Q: What does PET-OMat-S+D3(BJ) (machine-learned potential) give for an Al substitutional on In (site 5 of 5) in In5Ga3Se8 (P3m1, trigonal) (sublattice concentration 1/15)?
A: The substitution energy is -0.46 eV.